DFT results

NaLi2AcP2 [P-3m1, no. 164], neutral Li vacancy defect (Vac_Li), supercell of 54 atoms by r2SCAN -> calculated maximum gap around the Fermi energy 1.314 eV, calculated HOMO-LUMO gap 0.000 eV
V8Au (100) [I4/mmm, no. 139], thickness t = 13.3 Å by r2SCAN -> average nearest-neighbor distance 2.494 Å, extent of the slab's atomic coordinates along the surface normal 11.94 Å, min. internuclear distance 2.346 Å
ordered Sn0.25Si0.25Ge0.5 [Pmc21, no. 26], Sb incorporated on the Sn sublattice (Sb_Sn) (site 1 of 2), 1 of 8 replaced by HSE06 (remark: doubtful) -> energy of substitution 0.70 eV
Cs2Fe2TeI7 [P1, no. 1], middle pair by PBEsol (remark: not the ground state) -> net μ_spin per cell 17.99 μB, maximum spin magnetic moment on a single atom 3.541 μB, pair interaction energy E_int (negative values indicate attraction) -0.615 eV
BaNbNiAs2 [I-4m2], neutral As vacancy, 25-atom cell by r2SCAN+rVV10 -> density of states within about 0.4 eV of the Fermi energy 0.653 states/eV per atom
Nb3Au [Pm-3n], W substituting for Nb, 1 in 24 by r2SCAN+D3(BJ)-ATM -> density of states within about 0.4 eV of the Fermi energy 1.127 states/eV per atom
Mg3PtAl3Ge2 (10-10) [P-62m, no. 189], thickness t = 11.7 Å by HSE06 -> calculated E_gap 0.00 eV
Ba2Ga2SnGeSb6 [Pm, no. 6] by MS2 (remark: doubtful: it includes the strain energy of another functional's geometry) -> formation energy per atom -0.31 eV atom⁻¹
HfTiSSe3 [C2/m, no. 12], two-dimensional (2D) nanosheet, 1L by r2SCAN+D3(BJ) -> valence band maximum below the vacuum level 5.69 eV
ScSbSe3 [R3m] by r2SCAN+D3(BJ) (remark: doubtful) -> electron effective mass 0.73 m0
Ca4Ga2Al [R-3m], (10-11) surface, 8.7 Å film by r2SCAN -> work function φ 2.84 eV
HfTi2O, (100)-oriented slab, slab thickness of about 9 Å, indexed in the ordered cell, Ti atoms nearest the surface replaced with Mo by HSEsol+SOC -> calculated E_gap 0.00 eV
Ti2NbRuAl4 [Pmmm, no. 47], W incorporated on the Nb sublattice (W_Nb), 1 of 4 replaced by PBEsol -> energy of substitution 0.67 eV
Au13Cu3 [Amm2, no. 38], neutral Au vacancy defect (Vac_Au) (site 5 of 7), supercell of 32 atoms by optB88-vdW -> density of states within about 0.4 eV of the Fermi energy 0.287 states/eV per atom
KAuCdS2 (010) [P2/c, no. 13], thickness t = 5.3 Å by HSE06 -> CBM depth below vacuum 2.40 eV
Sr2Ca2SnPb3Te8 [C2/m] by HSE06 -> crystallographic density Dx 6.014 g/cm^3, average nearest-neighbor distance 3.239 Å, lattice parameter a 15.97 Å, b 9.214 Å, unit-cell edge length c 9.256 Å, conventional-cell β 125.1 deg